formula & space group & case & method & result \\
\hline
bcc Nb(111) slab & - & 10.5 Å thick film & DFT-PBE & mean distance to the nearest neighbour 2.735 Å; distance between the film's outermost nuclei 8.894 Å; shortest distance between two atoms 2.605 Å \\
AgBiCrMoO8 & I-4 & - & PBE+U & mean electron effective mass 1.87 m_e \\